Calculated properties

At the HSE06 ΔSCF on r2SCAN+rVV10 geometries level, a C atom (in a molecule with no bond to the surface; bonded to 4 C) of intact adsorbed tBuCOOH on α-cristobalite SiO2(101) with 4.9 single silanols per nm² (coverage 0.61 per nm²) (remark: its lab check passed, but had no case like this) shows a C 1s BE (vs. E_vac of the adsorbate-free surface, one-point calibration to experiment) of 291.33 eV.